Computed values

* wurtzite ZnO (P63mc), Cu on Zn's site next to a vacancy of O, charge +2, spin 1/2, about Cs symmetry, nucleus: O with 1 Cu at 1.89 Å and 3 Zn at 1.99 to 2.02 Å, 1.89 Å from the atom with the most spin: DD-PBE0 on HSE06 geometries isotropic ¹⁷O HFCC -43.0 MHz, ¹⁷O dipolar hyperfine coupling T (A∥ = a_iso + 2T) -19.8 MHz, ¹⁷O NQCC -2.71 MHz, local spin population from Voronoi analysis 0.113 electrons
* monoclinic hafnium oxide, interstitial B atom, charge +2, spin 1/2, about C1 symmetry, nucleus: O with 1 B at 1.44 Å and 3 Hf at 2.20 to 2.31 Å, 1.44 Å from the atom with the most spin: r2SCAN on HSE06 geometries (remark: this charge is never the stable one; in a test radical the isotropic part was over 25% off the all-electron value) isotropic ¹⁷O HFCC -21.6 MHz, ¹⁷O dipolar hyperfine coupling T (A∥ = a_iso + 2T) -6.04 MHz
* alpha-alumina, substitutional Sn impurity at the Al site, charge 0, spin 1/2, about C3 symmetry, nucleus: O with 4 Al at 1.82 to 2.00 Å, 4.21 Å from the atom with the most spin, mean of 3 alike: r2SCAN on HSE06 geometries (remark: this charge is never the stable one; in a test radical the isotropic part was over 25% off the all-electron value) isotropic ¹⁷O HFCC -8.12 MHz, ¹⁷O dipolar hyperfine coupling T (A∥ = a_iso + 2T) -0.98 MHz
* beta-gallium oxide (C2/m, #12), O–O defect pair (O(i)–O(i)), charge +1, spin 1/2, about C1 symmetry, nucleus: O with 1 O at 1.43 Å and 1 Ga at 1.86 Å, part of the defect, 2.53 Å from the atom with the most spin: r2SCAN on HSE06 geometries (remark: this charge is never the stable one; in a test radical the isotropic part was over 25% off the all-electron value) isotropic ¹⁷O HFCC -2.19 MHz, ¹⁷O dipolar hyperfine coupling T (A∥ = a_iso + 2T) -4.94 MHz